{"formula": "BaCu3Si", "sg": "No. 51", "case": "(001)-oriented surface", "xc": "DFT-r2SCAN", "work function [eV]": 2.0}
{"formula": "La6MoO12", "sg": "No. 148", "xc": "DFT-HSE06", "volume [Å³ per atom]": 16}
{"formula": "LuMg2", "sg": "Cmcm", "xc": "DFT-r2SCAN", "volume [Å³ per atom]": 25}
{"formula": "B2LuRh2", "sg": "No. 139", "case": "(001)-oriented surface", "xc": "DFT-r2SCAN", "surface energy [J/m²]": 1.9}
{"formula": "Cu3Ga2IrO6", "sg": "No. 193", "xc": "DFT-HSE06", "calculated band gap [eV]": 2.3}
{"formula": "Ga2O3 (gallium oxide)", "sg": "No. 194", "xc": "the study of doping limits (r2SCAN, against HSE06's band edges)", "p-type doping limit above the valence-band top [eV]": 1.97, "n-type doping limit below the conduction-band bottom [eV]": -0.63}
{"formula": "AlCuF6", "sg": "No. 148", "case": "start: r²SCAN", "xc": "spin-polarised G0W0 from r2SCAN", "margin from the conduction edge up to the lowest empty d level by G0W0 from r2SCAN [eV]": 0.00}
{"formula": "Fe11O12", "sg": "No. 2", "xc": "r2SCAN+U", "energy of a vacancy of O in a face [eV]": 3.17}
{"formula": "K2Mo2O8Zn", "sg": "No. 164", "xc": "DFT-HSE06", "calculated least direct gap [eV]": 5.79}
{"formula": "CuBe3Zn2", "sg": "R-3m", "case": "(0001) surface", "xc": "RPBE", "adsorption energy of Cl by RPBE [eV]": -1.67, "adsorption energy of OH by RPBE [eV]": -1.76, "adsorption energy of Cl less that of OH by RPBE [eV]": 0.09}
{"formula": "Fe8Ga", "sg": "No. 148", "case": "(02-21)-oriented surface", "xc": "DFT-r2SCAN", "work function [eV]": 4.0}
{"formula": "IrRe3YZr", "sg": "No. 186", "xc": "DFT-r2SCAN", "volume [Å³ per atom]": 18}